First-principles data

Calculations on Tl2Pb2BeO4 in C2, #5 with DFT (r2SCAN) yield a volumetric mass density of 8.78 g/cm³ and a cohesive energy of 4.06 eV per atom.

Calculations on HfTaN3 in Pmm2 with DFT (r2SCAN) yield a volumetric mass density of 12.35 g/cm³, an energy above the lowest-energy combination of other phases of 207 meV atom⁻¹, a cohesive energy of 7.08 eV per atom and an electronic density of states at the Fermi level N(E_F) of 0.08 per eV per atom.

Calculations on Ba2Tl3Ga in Cm, #8 with DFT (r2SCAN) yield a volumetric mass density of 8.23 g/cm³, an energy above the lowest-energy combination of other phases of 34 meV atom⁻¹, a cohesive energy of 2.69 eV per atom and an electronic density of states at the Fermi level N(E_F) of 0.22 per eV per atom.

Calculations on RbAuZn in P4/nmm, #129 with DFT (r2SCAN) yield a volumetric mass density of 6.80 g/cm³, an energy above the lowest-energy combination of other phases of -12 meV atom⁻¹, a cohesive energy of 2.12 eV per atom and an electronic density of states at the Fermi level N(E_F) of 0.35 per eV per atom.

Calculations on InTeI in Pmmn with r2SCAN+rVV10 yield a volumetric mass density of 5.83 g/cm³, an energy above the lowest-energy combination of other phases of 67 meV atom⁻¹ and a cohesive energy of 2.66 eV per atom. Experiment gives InTeI (monoclinic, P21/c) a density of 5.07 g/cm³ (experimental density, not X-ray).

With DFT (r2SCAN), we obtain for Ca2Tl3In in P-3m1, #164 a volumetric mass density of 8.04 g/cm³, an energy above the lowest-energy combination of other phases of 62 meV atom⁻¹, a cohesive energy of 2.50 eV per atom and an electronic density of states at the Fermi level N(E_F) of 0.45 per eV per atom.

With DFT (PBE), we obtain for LaIr2Ga2 in I4/mmm, #139 a volumetric mass density of 11.50 g/cm³, an energy above the lowest-energy combination of other phases of -21 meV atom⁻¹, a cohesive energy of 5.54 eV per atom and an electronic density of states at the Fermi level N(E_F) of 0.46 per eV per atom.

Calculations on Cs4Cu3Cd5Sb15 in R3, #146 with r2SCAN+rVV10 yield a volumetric mass density of 6.08 g/cm³, an energy above the lowest-energy combination of other phases of -23 meV atom⁻¹ and a cohesive energy of 2.63 eV per atom.